Task: estimate the PET-MAD-S 1.6 (machine-learned potential) result for Sb substituting for Mo (site 2 of 2) in NbWMo2S8 (space group P3m1) (1 in 6) (remark: doubtful: it includes the strain energy of another functional's geometry).
Answer: ΔE_sub 4.9 eV

Q: What does DFT (PBEsol) give for a Zn-for-Co substitution (ZnCo) (4-fold site) in cubic Co₅O₈ (space group #216) (1 in 10)?
A: The ΔE_sub is -1.2 eV.